Computed values

[DFT-r2SCAN] amorphous gallium-zinc oxide (5:1 Ga:Zn), Ga atom (bonded to 4 O; to 5 O without the defect; 2.47 Å from the defect) at interstitial H (charge +1; as a hydroxyl; nearest metals Ga at 2.3 Å, Ga at 2.4 Å, Ga at 2.5 Å, Ga at 2.6 Å and Ga at 3.4 Å) (remark: such values missed their lab check; a learned potential made the glass; includes a lasting rearrangement of the glass): gallium-71 quadrupolar coupling C_Q = -16.7 MHz, asymmetry parameter η of the electric field gradient tensor = 0.85
[RPBE ΔSCF on r2SCAN+rVV10 geometries] W(110)-(2×1) with 0.5 ML of O in threefold hollow sites, C atom (in C6H14N; bonded to 3 H and C; one of 4 alike) of the adsorbed product of the step SiH3(NiPr2) → SiH3* + NiPr2*, coverage 0.88 per nm² (remark: its lab check passed, but had no case like this; the product may have lower forms): C 1s binding energy (referenced to the Fermi level, calibrated to one measured line) = 284.40 eV
[DFT-r2SCAN] amorphous indium-zinc oxide (1:1 In:Zn), 90 O atoms, defect-free, quenched sample 7 (remark: such values missed their lab check; a learned potential made the glass): all-site mean magnitude of C_Q (e²qQ/h) for ¹⁷O = 2.89 MHz, mean absolute ¹⁷O C_Q of the 21 OM3 sites (M = metal) = 4.55 MHz, mean absolute ¹⁷O C_Q of the 69 OM4 sites (M = metal) = 2.38 MHz
[DD-PBE0 on HSE06 geometries] HfO2 in Pca21, Mg on Hf's site, charge -1, spin 1/2, about C1 symmetry, nucleus: O with 3 Hf at 2.05 to 2.15 Å, 2.76 Å from the atom with the most spin (remark: this charge is never the stable one; the electron may be partly the host's own): ¹⁷O hyperfine coupling (Axx + Ayy + Azz)/3 = -5.17 MHz, ¹⁷O dipolar hyperfine coupling T (A∥ = a_iso + 2T) = -4.48 MHz, ¹⁷O quadrupolar coupling constant CQ = 2.37 MHz, spin density integrated over the atom's Voronoi cell = 0.023 electrons